Computed values

Crystal	Space group	Functional	Volume per atom [Å³/atom]
Cu4Zn2SiGeS8	Pm	r2SCAN+rVV10	18.0